With GW (G0W0 from r²SCAN), we obtain for WO3 (Pbcm) a calculated direct band gap of 3.01 eV, a quasiparticle renormalization factor Z at the VBM of 0.73, a QP weight at the CBM of 0.79, a calculated band gap with SOC of 2.92 eV and a calculated lowest direct bandgap including spin-orbit interaction of 2.95 eV. As measured, WO3 (P21/c) has a smallest direct gap of 3.5 eV (direct optical gap, photoelectrochemical) and a band gap of 2.8 eV (n-type).
Calculations on ordered Ba0.5Ca0.5PdIn (P-3m1, no. 164) with DFT-r2SCAN yield a number of electrons in occupied 5p states per Ba atom of 6.0, a mean energy of the filled barium 5p states measured from the Fermi level of -14.02 eV, a number of electrons in occupied 4d states per Pd atom of 9.5, a mean energy of the filled palladium 4d states measured from the Fermi level of -2.84 eV, a number of electrons in occupied 5s states per In atom of 1.5 and a mean energy of the filled indium 5s states measured from the Fermi level of -5.46 eV.
Calculations on CaCuO5Te (C2/c, no. 15) with r²SCAN+U yield an E_f of -1.7 eV atom⁻¹.
Calculations on the 121Sb Mössbauer effect in CsLiSbTl (R3m, no. 160) with r²SCAN+rVV10 yield a δ_IS (Sb, rel. to InSb) of 0.42 mm/s, a quadrupolar coupling constant at the Sb nucleus of -1.61 mm/s, a V_zz at the Sb nucleus of 3.67 ×10²¹ V/m² and an antimony electric field gradient (EFG) asymmetry parameter of 0.00.
With r²SCAN+rVV10, we obtain for S4Tl2UY (P2/m, no. 10) an unsigned on-site spin magnetic moment (U, w/ SOC) of 2.30 μ_B.
With DFT-r2SCAN, we obtain for PPdZr (Pnma, no. 62) a stiffness matrix element C11 of 243 GPa, a stiffness matrix element C12 of 145 GPa, a stiffness matrix element C13 of 113 GPa, a stiffness matrix element C22 of 262 GPa, a stiffness matrix element C23 of 144 GPa and a stiffness matrix element C33 of 280 GPa.
Calculations on CeSe4Zr (C2/m, no. 12) with r²SCAN+rVV10 yield an energy above hull (E_hull) of 130 meV per atom, a cohesion energy of 5.15 eV atom⁻¹ and a crystallographic density D_x of 5.29 g/cc.
Calculations on F12NaRh3Tl2 (R-3m, no. 166) with DFT-r2SCAN yield a Rh–F nearest-neighbor distance of 1.97 Å, a Na–F nearest-neighbor distance of 2.47 Å and a Tl–F nearest-neighbor distance of 2.61 Å.
Calculations on LaBiSb2 (P4/mmm) with r²SCAN+rVV10 yield a reflectivity (450 nm) of 64 %, a reflectivity (550 nm) of 65 %, a reflectivity (633 nm) of 65 % and a reflectivity (650 nm) of 65 %.
Calculations on La4SbSe2S (Imma) with r²SCAN+rVV10 yield a volume of 29 Å³/atom.
With r²SCAN+U, we obtain for Cr3Mn13O32 (C2/m, no. 12) an energy above hull (E_hull) of 106 meV per atom and a crystallographic density D_x of 4.33 g/cc.
With r²SCAN+U, we obtain for VMo2O6 (P42/mnm) a V_zz at the V nucleus of 3.91 ×10²¹ V/m², a vanadium electric field gradient (EFG) asymmetry parameter of 0.25, a V quadrupolar coupling magnitude of 4.92 MHz, a highest ν_NQR(V) of 1.05 MHz, a V_zz at the Mo nucleus of 11.2 ×10²¹ V/m² and a molybdenum electric field gradient (EFG) asymmetry parameter of 0.84.
Calculations on CuO4PtZn (Imma, no. 74) with r²SCAN+U yield an unsigned on-site spin magnetic moment (Cu, w/ SOC) of 0.69 μ_B.
With DFT-r2SCAN, we obtain for Fe2Ni3Rh3 (Pmmm, no. 47) an E_f of -0.1 eV atom⁻¹.
Calculations on Au4Mg3Y (P4/mmm, no. 123) with DFT-r2SCAN yield a DOS at E_F with SOC of 0.40 per eV per atom.
Calculations on Au2InMg7 (I4/mmm, no. 139) with DFT-r2SCAN (remark: metallic, and in good metals electrons carry most of the heat) yield a ratio of bulk to shear moduli (K/G) of 1.95, a longitudinal wave velocity of 4.22 km s⁻¹, a speed of sound (transverse waves) of 2.33 km s⁻¹, an average elastic wave velocity v_m of 2.60 km s⁻¹, a T_Debye of 277 K and a κ_min of 0.64 W m-1 K-1.
Calculations on BiCuF6 (Fm-3m) with DFT-r2SCAN yield an average electron effective mass of 4.30 m_0.
With DFT-HSE06, we obtain for FO5PbSeV (Pbca, no. 61) a calculated bandgap of 4.0 eV. In experiments on FO5PbSeV (orthorhombic), the band gap is 2.69 eV.
With DFT-HSE06, we obtain for CaCl8Na2U (P2/m, no. 10) a calculated bandgap of 3.2 eV.
With DFT-r2SCAN, we obtain for Y4NiSe2S (P2/m) a stiffness matrix element C44 of 55.4 GPa, a stiffness matrix element C55 of 45.1 GPa, a stiffness matrix element C66 of 41.6 GPa, a stiffness matrix element C15 of -9.9 GPa, a stiffness matrix element C25 of 15.7 GPa and a stiffness matrix element C35 of -2.4 GPa.
Calculations on AgO9P3Sr (P-1, no. 2) with DFT-r2SCAN yield a volume of 13 Å³/atom.
With r²SCAN+rVV10, we obtain for Hg2InNaS4 (I-42m, no. 121) a number of electrons in occupied 5d states per Hg atom of 10, a mercury 5d band centre (filled states only, valence band top at zero) of -6.11 eV, a number of electrons in occupied 5s states per In atom of 0.9, an indium 5s band centre (filled states only, valence band top at zero) of -6.53 eV, a number of electrons in occupied 5p states per In atom of 1.6 and a number of electrons in occupied 3p states per S atom of 4.9.
With DFT-r2SCAN, we obtain for FePdPt4P (P4/mmm) an unsigned on-site spin magnetic moment (Fe, w/ SOC) of 3.68 μ_B.
Calculations on Mg2Pd9Ti (P4/mmm, no. 123) with DFT-r2SCAN yield an E_f of -0.5 eV atom⁻¹.
Calculations on Br6LaNp (P-6, no. 174) with r²SCAN+rVV10 yield a net spin moment of 0.0 μB/atom.
With DFT-r2SCAN, we obtain for ErHPo (P-6m2) (remark: 4f levels left out) an energy above hull (E_hull) of 0.0 meV per atom, a crystallographic density D_x of 10.38 g/cc and a formation energy with SOC of -0.994 eV atom⁻¹.
Calculations on CuMo2Rh9 (P4/mmm, no. 123) with DFT-r2SCAN yield a lightness (L*) of 89, an a* value of 1, a CIELAB b* of 1 and a C* value in CIELAB color space of 1.
With r²SCAN shifted to the HSE06 gap, we obtain for CaF10Zr2 (C2/c, no. 15) a threshold energy for direct absorption of 1 per micrometer of 8.63 eV, a calculated offset of the absorption onset above the band gap of 0.43 eV, a threshold energy for direct absorption of 10 per micrometer of 8.98 eV, a coefficient of direct absorption for 589 nm light of 0.00 per μm and a theoretical maximum power conversion efficiency of a 0.5 μm thick solar cell from direct absorption of 0.0 %.
Calculations on Co2O9Sr3W (C2/m, no. 12) with DFT-r2SCAN yield a Weiss constant θ of -360 K.
Calculations on Ca2MnO4 (I4/mmm, no. 139) with r²SCAN+U yield a hydrostatic pressure coefficient of the energy gap of 30.3 meV/GPa, a calculated slope of E_g versus the natural logarithm of volume of -4.81 eV, a calculated hydrostatic deformation potential of the lowest direct gap (dE/d ln V) of -4.81 eV, a d(log moment)/d(log volume) of 0.40 and a bulk modulus of elasticity of 159 GPa.
With DFT-r2SCAN, we obtain for Pt4Ti5Zn (P4/mmm, no. 123) a Ti–Pt nearest-neighbor distance of 2.77 Å and a Ti–Zn nearest-neighbor distance of 2.79 Å.
Calculations on K2Sc2Te6U (C2/m, no. 12) with DFT-HSE06 yield a calculated bandgap of 1.6 eV.